A surface Al atom (bonded to F and 3 O; 1.6 Å below the adsorbate-free surface's top heavy atom) beside intact adsorbed H2O2 on a-Al₂O₃ with F coverage of 7.2 nm⁻² (coverage 0.90 per nm²) was studied in r2SCAN ΔSCF on r2SCAN+rVV10 geometries (remark: its lab check passed, but had no case like this; one small patch, and a learned potential made the glass; the surface is metastable, as it has a lower form; its calibration, in a metal, may not carry over; a bond of the surface opens), where its core-level Al 2p3/2 binding energy (from the vacuum level of the adsorbate-free surface, calibrated to one measured line) equals 81.07 eV.

Substitutional chromium on the titanium site in anatase (titanium dioxide) (charge +1, spin 1/2, about Cs symmetry, nucleus: O with 3 Ti at 1.92 to 2.00 Å, 4.1 Å from the atom with the most spin, mean of 2 alike) was studied in r2SCAN on HSE06 geometries (remark: in a test radical the isotropic part was over 25% off the all-electron value), where its isotropic ¹⁷O hyperfine coupling a equals 0.67 MHz and its axial ¹⁷O hyperfine coupling b (A∥ = a + 2b) equals 0.44 MHz.

The reaction Si-CH3 + H2S → Si-SH + CH4 of one molecule with one Si-CH3 bond in Si₂₂C₂₂O₃₃H₆₆ supercell representing low-k OSG (SiCOH) with one terminal methyl per Si (at one 1.84 Å bond picked as typical, with the attacked Si bonded to O at 1.62, O at 1.63, O at 1.63 and C at 1.84 Å, and the leaving C to 3 H and 1 Si at angles of 111°, 111° and 111° to the bond) was studied in rev-vdW-DF2 on r2SCAN+rVV10 geometries (remark: not checked against measurements; the glass is a bond-switching model), where its energy of the molecule beside the bond before it reacts (relative to the free gas and the empty glass) equals -0.21 eV.

The band of the up-and-down vibration of H bonded to three Co (one mode per cell) at the reacting site after the step aniline → NHPh* + H* (aniline dissociates at a bond to H) on adsorbate-free Co(0001) (0.8 nm² cell) was studied in rev-vdW-DF2 (remark: not checked against measurements; the product may have lower forms), where its infrared intensity (per cell, field normal to the surface) equals 0.9 km/mol.

Within r2SCAN on HSE06 geometries, substitutional yttrium on the aluminum site paired with a missing aluminum atom in w-aluminum nitride (charge 0, spin 3/2, about Cs symmetry, nucleus: Y with 5 N at 2.15 to 2.61 Å, part of the defect, 4.28 Å from the atom with the most spin) is found to have a net spin on the atom (in its Voronoi cell) of 0.000 electrons.

Within ωB97M-V/SMD//B3LYP-D4, the silicon nitride wet-etch step in which H2O cleaves the Si-N bond of the model cluster Si(NHSiH₃)(NH₂)₂-NH₂ in aqueous solution (3 further explicit waters, in pure water, associative path) (remark: this method missed its lab check) is found to have an electronic energy of the second intermediate relative to the separated reactants (adduct) of -74.4 kJ/mol and an electronic energy of the second transition state relative to the separated reactants (Si-N breaks) of -48.3 kJ/mol.

Within LAK on r2SCAN geometries, an O atom (bonded to 2 In and 1 Zn; 3.03 Å from the defect) at interstitial H (charge -1; as a hydroxyl; nearest metals Zn at 2.4 Å, In at 2.5 Å, Zn at 2.6 Å, In at 2.7 Å and Zn at 2.7 Å) in amorphous In-Zn oxide (In:Zn = 1:2) (remark: such values missed their lab check; a learned potential made the glass; it may ionize in a larger cell; metals trap two of the electrons, and in HSE06 such forms are almost never as stable as charge +1) is found to have a quadrupole coupling C_Q of ¹⁷O of 2.53 MHz.

A Cl atom (bonded to Si of the surface; Cl-surface Si 2.11 Å) of reacted Cl2 (split into 2 × Cl (on Si)) on Si0.5Ge0.5(100)-(2×1), with one Cl on each dimer atom (coverage 0.82 per nm²) was studied in r2SCAN ΔSCF on r2SCAN+rVV10 geometries (remark: not checked against measurements; one random arrangement of the alloy; other products may be lower), where its core-level Cl 2p3/2 binding-energy shift (relative to Cl bonded to Cl in gaseous Cl2) equals -3.21 eV, its initial-state part of the Cl 2p3/2 shift (relative to Cl bonded to Cl in gaseous Cl2) equals -0.16 eV and its final-state (screening) part of the Cl 2p3/2 shift (relative to Cl bonded to Cl in gaseous Cl2) equals -3.05 eV.

the gas-phase dissociative electron attachment e⁻ + PMe2(OiPr) → PMe(OiPr)⁻ + CH3 was studied in ωB97M-V//ωB97X-D3(BJ) (remark: not checked against measurements), where its thermochemical threshold energy at 0 K equals 2.54 eV.

subsurface interstitial F under the N-terminated ε-TaN(10-11) surface (the most weakly bound atom of an adsorbed layer of 4.8 F atoms/nm² (4 per cell), with the others left on the surface, most stable site 2.15 to 4.3 Å deep) was studied in r2SCAN+rVV10 on rescaled rev-vdW-DF2 geometries (remark: the same calculation in rev-vdW-DF2 missed its lab check on pure metals), where its energy relative to F on the surface equals 3.24 eV.

a vacant Al site near the interface of SiO₂ on both polar faces of Al₀.₂₅Ga₀.₇₅N (5.9 Å into the Al0.25Ga0.75N from interface 1, the metal face, (0001), of Al0.25Ga0.75N against SiO2, at a site bonded to 4 N) was studied in DFT (r2SCAN) (remark: one site in one model; one charge is only metastable; the defect moves or rebonds away from this site; includes a wider rearrangement of the stack; not converged with the cell's size; an unsure charge correction; the same calculation in HSE06 missed its lab check), where its transition level above valence band of Al0.25Ga0.75N (+4/+3) equals -0.30 eV.

Within DD-r2SCAN, substitutional aluminum on the gallium site paired with a missing oxygen atom in monoclinic gallium oxide (on the Ga site with 6 O neighbours at a mean 2.00 Å and the O site with 3 Ga neighbours at a mean 1.87 Å, net spin 1 μB at charge +1 and 0 μB at charge 0, in a metastable form at charge +1) (remark: one charge is never the lowest (negative U); the pair isn't bound at some charges; the host also self-traps holes; such values missed their lab check) is found to have an emission width at 0 K (hole capture at charge 0) of 0.53 eV.

Within ωB97M-V/SMD//B3LYP-D4, aqueous acid attack by H₃O⁺ on cluster-modeled low-k organosilicate (Si(OH)₃-CH₃) with hydrolytic Si-C bond rupture (2 further explicit waters, etchant at 1 mol/L, dissociative path) (remark: this method missed its lab check; probably too high, as the hydronium must stay beside the bond) is found to have an electronic energy of the product complex relative to the separated reactants of -104.0 kJ/mol.

Si-C bond cleavage of the Si(OH)₃-CH₂F cluster by molecular HF in aqueous solution (pristine or plasma-exposed low-k film model) (3 further explicit waters, etchant at 1 mol/L, an alternative to the lowest path found, associative path) was studied in PBE0-D3(BJ)/SMD//B3LYP-D4 (remark: this method missed its lab check), where its Gibbs energy barrier at 25 °C (largest rise from the reactants or any minimum reached first) equals 153.5 kJ/mol.

An O atom (of a hydroxyl; neighbours Ga at 1.95 Å (which has 5 O), Ga at 2.18 Å (5 O); H at 0.965 Å; 0.97 Å from the defect) at interstitial H (charge -1; as a hydroxyl; nearest metals Ga at 2.6 Å, Ga at 2.7 Å, Ga at 2.8 Å, Ga at 2.9 Å and Ga at 3.0 Å) in amorphous In-Ga-O with In:Ga = 1:5 was studied in HSE06 on r2SCAN geometries (remark: such values missed their lab check; a learned potential made the glass; metals trap two of the electrons, and in HSE06 such forms are almost never as stable as charge +1; includes a lasting rearrangement of the glass), where its quadrupole coupling C_Q of ¹⁷O equals -7.05 MHz and its field-gradient asymmetry η equals 0.37.

The reaction O-Fe(C5H5)* + HCOOH → O-Fe(O2CH)* + CpH (co-reactant's ligand exchange; following O-H* + FeCp2 → O-Fe(C5H5)* + CpH; the grafted Fe is bonded to one O and one OH of the surface) on low-cristobalite SiO₂(101) with 4.9 single silanol groups per square nanometre (1.63 nm² cell) was studied in transition-state theory on ωB97M-V//r2SCAN+rVV10 (remark: r2SCAN+rVV10 missed its lab check on barriers), where its log10 of the rate constant of crossing the barrier in s⁻¹ (from the adsorbed state, 300 °C) equals 7.7 and its log10 of the rate constant of crossing the barrier in s⁻¹ (from the adsorbed state, 400 °C) equals 8.5.